First-principles data

We ran PBE on an isolated sheet of SbAs$_{3}$N$_{4}$ and found that its mixing enthalpy ΔH$_{mix}$ with respect to AsN and SbN in the same 2D structure is 8.226 meV per atom. When a sheet of SbAsN2 is calculated with LDA (remark: doubtful: it relaxed to a cell whose proportions differ from the given one's by over 8%), the mixing enthalpy ΔH$_{mix}$ with respect to AsN and SbN in the same 2D structure is -11.39 meV per atom.